Calculated properties

SrAgSCl (space group P4/nmm) (+2.4% uniaxial strain along [001]) was studied in PBEsol, where its lowest zone-centre optic mode frequency (negative when imaginary) equals 42.75 cm⁻¹. Cd3SSeTe (space group #44) was studied in PET-OMat-S (machine-learned potential), where its lowest zone-centre optic mode frequency (negative when imaginary) equals 35.43 cm⁻¹, its κ_l,avg (300 K) equals 4.234 W/(m K) and its κ_l,avg (300 K, no isotope scattering) equals 4.299 W/(m K). GeS4SbSc (space group #160) was studied in r²SCAN+rVV10, where its lowest zone-centre optic mode frequency (negative when imaginary) equals 38.91 cm⁻¹. Li2Se (space group #43) was studied in PET-OMat-S (machine-learned potential), where its lowest zone-centre optic mode frequency (negative when imaginary) equals 47.97 cm⁻¹. InGa2AlSb4 (space group C2/m) was studied in MACE-MPA-0 (machine-learned potential), where its lowest zone-centre optic mode frequency (negative when imaginary) equals 43.84 cm⁻¹. BrClPb (space group #129) was studied in r²SCAN, where its lowest zone-centre optic mode frequency (negative when imaginary) equals 21.59 cm⁻¹. As2Cu2EuSr (space group #164) was studied in r²SCAN, where its lowest zone-centre optic mode frequency (negative when imaginary) equals 83.16 cm⁻¹. Within MACE-MPA-0 (machine-learned potential), O6SrTa2 (space group #123) is found to have a lowest zone-centre optic mode frequency (negative when imaginary) of 59.13 cm⁻¹. S2Se4TiZr2 (space group #12) (+0.75% (010) biaxial strain) was studied in rVV10, where its lowest zone-centre optic mode frequency (negative when imaginary) equals -89.69 cm⁻¹. Within rVV10, SSe2 (space group #5) (remark: doubtful: it relaxed to a cell whose proportions differ from the given one's by over 8%) is found to have a lowest zone-centre optic mode frequency (negative when imaginary) of 117.6 cm⁻¹. Within PET-OMat-S (machine-learned potential), GaLiRh2 (space group #225) is found to have a lowest zone-centre optic mode frequency (negative when imaginary) of 156.2 cm⁻¹. Within PBEsol, MoPd3 (space group #139) is found to have a lowest zone-centre optic mode frequency (negative when imaginary) of 145.2 cm⁻¹.